Simulation summary

When tetrakis(dimethylamido)hafnium adsorbed on a full inhibitor layer of benzenethiol (bound by PhSH → C6H5S* + ½ H2; 1.9 per nm²) on bare (0001) face of ruthenium (1.57 nm² surface unit cell) is calculated with optB88-vdW//r2SCAN+rVV10 (remark: not checked against measurements), the energy change on adsorption of the intact molecule (negative if bound) is -1.01 eV.
When SiH3(NSi2H6) adsorbed on a full inhibitor layer of aniline (bound by aniline → C6H6N* + ½ H2; 4.5 per nm²) on clean TiN (100) facet (1.78 nm² surface unit cell) is calculated with r2SCAN+rVV10 (remark: not checked against measurements; its electronic state is in doubt), the energy change on adsorption of the intact molecule (negative if bound) is -0.34 eV.
We ran r2SCAN+rVV10 on trimethylgallium adsorbed on a full inhibitor layer of (dimethylamino)trimethylsilane (bound by SiMe3(NMe2) + H* → SiC3H9* + C2H7N; 2.8 per nm²) on amorphous SiO₂ surface with an OH density of 4.1 nm⁻² (1.45 nm² surface unit cell) (remark: not checked against measurements; one patch of a glass that a learned potential made; the slab has a lower form) and found that its energy change on adsorption of the intact molecule (negative if bound) is -0.52 eV.
We ran rev-vdW-DF2//r2SCAN+rVV10 on HfCl4 adsorbed on a full inhibitor layer of butylsilane (bound by SiH3(nBu) → SiC4H11* + ½ H2; 6.1 per nm²) on bare (111) face of copper (1.48 nm² surface unit cell) (remark: not checked against measurements) and found that its energy change on adsorption of the intact molecule (negative if bound) is -0.30 eV.
We ran ωB97M-V//r2SCAN+rVV10 on tricarbonyl(trimethylenemethane)ruthenium adsorbed on a full inhibitor layer of butanethiol (bound by BuSH → C4H9S* + H*; 0.8 per nm²) on bare noncrystalline HfO₂ (1.19 nm² surface unit cell) (remark: not checked against measurements; one patch of a glass that a learned potential made) and found that its energy change on adsorption of the intact molecule (negative if bound) is -1.18 eV.
We ran rev-vdW-DF2//r2SCAN+rVV10 on tetrakis(dimethylamido)hafnium adsorbed on a full inhibitor layer of imidazole (bound by imidazole → C3H3N2* + ½ H2; 6.1 per nm²) on bare (110) face of tungsten (1.48 nm² surface unit cell) (remark: not checked against measurements) and found that its energy change on adsorption of the intact molecule (negative if bound) is -0.59 eV.
When MoCl5 adsorbed on a full inhibitor layer of benzoic acid (bound by PhCOOH → C7H5O2* + ½ H2; 2.0 per nm²) on bare Mo(110) (1.54 nm² cell) is calculated with r2SCAN+rVV10 (remark: not checked against measurements), the energy change on adsorption of the intact molecule (negative if bound) is -2.46 eV.
We ran optB88-vdW//r2SCAN+rVV10 on tetrakis(dimethylamido)titanium adsorbed on a full inhibitor layer of acetylacetone (enol) (bound by Hacac + OH* → C5H7O2* + H2O; 2.0 per nm²) on amorphous TiO2 with 4.1 OH per nm² (1.46 nm² cell) (remark: not checked against measurements; one patch of a glass that a learned potential made) and found that its energy change on adsorption of the intact molecule (negative if bound) is -1.38 eV.
We ran optB88-vdW//r2SCAN+rVV10 on H2 adsorbed on a full inhibitor layer of acetylacetone (enol) (bound by Hacac → C5H7O2* + H*; 2.6 per nm²) on clean C54-TiSi₂(001) (1.57 nm² surface unit cell) (remark: r2SCAN+rVV10 missed its lab check on layers' densities and losses; the slab has a lower form) and found that its energy change on adsorption of the intact molecule (negative if bound) is -0.09 eV.
When HfCl4 adsorbed on a full inhibitor layer of (dimethylamino)trimethylsilane (bound by SiMe3(NMe2) + H* → SiC3H9* + C2H7N; 2.8 per nm²), less one molecule per cell, on (0001) facet of wurtzite-type ZnO bearing 5.6 bridging hydroxyl (OH) groups per square nanometer (1.44 nm² surface unit cell) is calculated with ωB97M-V//r2SCAN+rVV10 (remark: not checked against measurements; includes a rearrangement of the surface; the polar slab has an unscreened field), the energy change on adsorption of the intact molecule (negative if bound) is -3.76 eV.
We ran HSE06-D3(BJ)//r2SCAN+rVV10 on bis(2,4-dimethylpentadienyl)ruthenium adsorbed on amorphous Al₂O₃ surface with an OH density of 7.2 nm⁻² (2.22 nm² surface unit cell) (remark: not checked against measurements; one patch of a glass that a learned potential made; the slab has a lower form) and found that its energy change on adsorption of the intact molecule (negative if bound) is -1.29 eV.
We ran HSE06-D3(BJ)//r2SCAN+rVV10 on MoO2Cl2 adsorbed on a full inhibitor layer of butanethiol (bound by BuSH + NH2* → C4H9S* + NH3; 3.4 per nm²), less one molecule per cell, on Si(100)-(2×1), with one NH2 and one H on each dimer, and every NH2 on the same side of the row (1.18 nm² cell) (remark: not checked against measurements) and found that its energy change on adsorption of the intact molecule (negative if bound) is -1.33 eV.
We ran rev-vdW-DF2//r2SCAN+rVV10 on dicarbonyl(cyclopentadienyl)(ethyl)ruthenium adsorbed on model Ru native oxide: disordered RuO₂ overlayer on Ru(0001), 3.8 OH per nm² (1.57 nm² surface unit cell) (remark: not checked against measurements; its electronic state is in doubt; one patch of a glass that a learned potential made) and found that its energy change on adsorption of the intact molecule (negative if bound) is -0.82 eV.
When HfCl4 adsorbed on a full inhibitor layer of butanethiol (bound by BuSH + OH* → C4H9S* + H2O; 5.8 per nm²), less one molecule per cell, on La₂O₃(0001) (hexagonal, hydroxylated, 10.0 OH/nm²) (1.20 nm² surface unit cell) is calculated with r2SCAN+rVV10 (remark: not checked against measurements; the slab has a lower form; the surface has many forms, and lower ones may exist), the energy change on adsorption of the intact molecule (negative if bound) is -0.56 eV.